With transition-state theory on rev-vdW-DF2//r²SCAN+rVV10, we obtain for the reaction BuCN → C5H8N* + H* (by C-H scission; BuCN = pentanenitrile) on clean (0001) surface of ruthenium (1.01 nm² cell, gas at 10 Pa) (remark: this method missed its lab check on sticking probabilities; assumes that the H is carried off) a log₁₀ of the net reaction rate per surface site (s⁻¹) at 150 °C, side reactions ignored of 4.4, a log₁₀ of the net reaction rate per surface site (s⁻¹) at 250 °C, side reactions ignored of 4.4, a log₁₀ of the net reaction rate per surface site (s⁻¹) at 350 °C, side reactions ignored of 4.4 and a log₁₀ of the net reaction rate per surface site (s⁻¹) at 450 °C, side reactions ignored of 4.3. With transition-state theory on optB88-vdW//r²SCAN+rVV10, we obtain for the reaction [C2H3O2]* + MoO2(acac)2 → acac* + [C2H3O2]MoO2(acac) (MoO2(acac)2 = bis(acetylacetonato)dioxomolybdenum) at a full inhibitor layer of acetic acid (bound by AcOH + NH2* → C2H3O2* + NH3; 4.3 per nm²), less one molecule per cell, on amorphous Si₃N₄ with surface densities of 4.3 NH₂ and 4.3 NH per nm² (1.16 nm² cell, gas at 10 Pa) (remark: not checked against measurements; a higher saddle may lie on the way; a structure isn't fully relaxed; crowded by its periodic images; from a constrained structure, not a true saddle; its edge-sharing tetrahedra may be unusually reactive; one patch of a glass that a learned potential made; the slab has a lower form; with estimated vibrations) a log₁₀ of the net reaction rate per surface site (s⁻¹) at 150 °C, side reactions ignored of -29.4, a log₁₀ of the net reaction rate per surface site (s⁻¹) at 250 °C, side reactions ignored of -24.2 and a log₁₀ of the net reaction rate per surface site (s⁻¹) at 350 °C, side reactions ignored of -21.0. With transition-state theory on r²SCAN+rVV10, we obtain for the reaction O-H* + WCl5 → O-WCl4* + HCl on amorphous SiO2 with 4.1 OH per nm² (1.45 nm² cell, gas at 10 Pa) (remark: this method missed its lab check on sticking probabilities; a lower path may exist; one patch of a glass that a learned potential made; the saddle may be that of another motion; the slab has a lower form) a log₁₀ of the net reaction rate per surface site (s⁻¹) at 150 °C, side reactions ignored of 4.1, a log₁₀ of the net reaction rate per surface site (s⁻¹) at 250 °C, side reactions ignored of 4.0, a log₁₀ of the net reaction rate per surface site (s⁻¹) at 350 °C, side reactions ignored of 3.6 and a log₁₀ of the net reaction rate per surface site (s⁻¹) at 450 °C, side reactions ignored of 3.2. With transition-state theory on rev-vdW-DF2//r²SCAN+rVV10, we obtain for the reaction HfCp(OMe)3 → Hf(C5H5)(OMe)2* + OMe* (HfCp(OMe)3 = (cyclopentadienyl)trimethoxohafnium) on clean (110) surface of tungsten (1.13 nm² cell, gas at 10 Pa) (remark: this method missed its lab check on sticking probabilities; the product can fall back, so it assumes a further step that takes 1 s) a log₁₀ of the net reaction rate per surface site (s⁻¹) at 150 °C, side reactions ignored of 1.1, a log₁₀ of the net reaction rate per surface site (s⁻¹) at 250 °C, side reactions ignored of 0.9, a log₁₀ of the net reaction rate per surface site (s⁻¹) at 350 °C, side reactions ignored of 0.8 and a log₁₀ of the net reaction rate per surface site (s⁻¹) at 450 °C, side reactions ignored of 0.8. Calculations on the reaction aniline → NHPh* + H* (by N-H scission) on amorphous Al₂O₃ slab terminated by 7.2 F per nm² (1.11 nm² cell, gas at 10 Pa) with transition-state theory on optB88-vdW//r²SCAN+rVV10 (remark: r2SCAN+rVV10 missed its lab check on sticking probabilities; includes a rearrangement of the surface; one patch of a glass that a learned potential made; the product can fall back, so it assumes a further step that takes 1 s; the slab has a lower form; with estimated vibrations) yield a log₁₀ of the net reaction rate per surface site (s⁻¹) at 150 °C, side reactions ignored of -17.6, a log₁₀ of the net reaction rate per surface site (s⁻¹) at 250 °C, side reactions ignored of -14.2, a log₁₀ of the net reaction rate per surface site (s⁻¹) at 350 °C, side reactions ignored of -12.0 and a log₁₀ of the net reaction rate per surface site (s⁻¹) at 450 °C, side reactions ignored of -10.8. With transition-state theory on ωB97M-V//r²SCAN+rVV10, we obtain for the reaction O-H* + Hf(OtBu)4 → O-Hf(OtBu)3* + tBuOH (Hf(OtBu)4 = tetrakis(tert-butoxo)hafnium) at a full inhibitor layer of butylphosphonic acid (bound by BuPO3H2 + OH* → PC4H10O3* + H2O; 3.3 per nm²), less one molecule per cell, on amorphous HfO₂ surface with an OH density of 6.7 nm⁻² (1.19 nm² cell, gas at 10 Pa) (remark: not checked against measurements; a surface atom is drawn up, over an unknown barrier; an unconfirmed saddle; crowded by its periodic images; one patch of a glass that a learned potential made; the separated products may be too high; with estimated vibrations) a log₁₀ of the net reaction rate per surface site (s⁻¹) at 150 °C, side reactions ignored of -0.5, a log₁₀ of the net reaction rate per surface site (s⁻¹) at 250 °C, side reactions ignored of -0.8 and a log₁₀ of the net reaction rate per surface site (s⁻¹) at 350 °C, side reactions ignored of -1.3. Calculations on the reaction Mo(PhEt)2 → Mo(PhEt)* + PhEt* (Mo(PhEt)2 = bis(ethylbenzene)molybdenum) at a full inhibitor layer of pyridine (bound by pyridine → C5H4N* + ½ H2; 4.5 per nm²) on bare TiN(100) (1.78 nm² cell, gas at 10 Pa) with transition-state theory on r²SCAN+rVV10 (remark: not checked against measurements; a structure isn't fully relaxed; from a constrained structure, not a true saddle; its electronic state is in doubt; the final products' energy is unknown; with estimated vibrations) yield a log₁₀ of the net reaction rate per surface site (s⁻¹) at 150 °C, side reactions ignored of -95.3, a log₁₀ of the net reaction rate per surface site (s⁻¹) at 250 °C, side reactions ignored of -77.4 and a log₁₀ of the net reaction rate per surface site (s⁻¹) at 350 °C, side reactions ignored of -65.2.